DFT results

Crystal & Space group & Case & Theory & Remark & Formation energy [eV] \\
\hline
Nb3CN2 & P-6m2 & neutral N vacancy, 24-atom cell, from the pure elements & r2SCAN+D3(BJ) & - & 4.3 \\
In2GaAlO6 & P-6m2 & neutral Al-on-In antisite, 30-atom cell, from the pure elements & MACE-MPA-0 (machine-learned potential) & - & -2.8 \\
KCrO$_{2}$ & C2/m & point defect H$_{i}^{×}$, 32-atom cell, μ$_{i}$ = μ$_{i}$(pure element) & r²SCAN & - & 2.3 \\
SiGe & I-4m2 & neutral Ge vacancy (next to 4 Si), 30-atom cell, Si-rich & LDA & doubtful: it includes the strain energy of another functional's geometry & 4.1 \\